Compound; System; Method; Remark; Result
shorted FeCAP made of (001)-oriented Pca21 Hf₀.₅Zr₀.₅O₂ and Hf(0001) electrodes; 8 cation planes thick, ordered alloy, hcp Hf strained to fit the film, abrupt single-domain model, polarization counted from cubic fluorite, at the interface that the polarization points toward; r²SCAN+rVV10; "not checked against measurements; the electrode is strained by up to 5.1%"; "number of contacts per unit area between film O and electrode Hf atoms 12.6 per nm²; minimum distance between O in the film and Hf in the electrode 2.10 Å; average O–Hf contact length (O in the film, Hf in the electrode) 2.20 Å; number of contacts per unit area between film Zr and electrode Hf atoms 16.4 per nm²; minimum distance between Zr in the film and Hf in the electrode 2.96 Å; average Zr–Hf contact length (Zr in the film, Hf in the electrode) 3.47 Å"
(001)-oriented polar orthorhombic Hf₀.₅Zr₀.₅O₂ (space group Pca2_1) between short-circuited hafnium-terminated HfN(111) electrodes; 8 cation planes thick, ordered alloy, rock-salt HfN strained to fit the film, abrupt single-domain model, polarization counted from cubic fluorite, at the interface that the polarization points away from; r²SCAN+rVV10; "not checked against measurements; the electrode is strained by up to 5.3%; the film became distorted at an interface"; "number of contacts per unit area between film O and electrode Hf atoms 22.7 per nm²; minimum distance between O in the film and Hf in the electrode 2.18 Å; average O–Hf contact length (O in the film, Hf in the electrode) 2.25 Å; surface density of atomic contacts between the film's hafnium and the electrode's hafnium 12.6 per nm²; shortest Hf(film)–Hf(electrode) distance 3.03 Å; Hf–Hf distance averaged over contacts spanning the film–electrode interface 3.51 Å"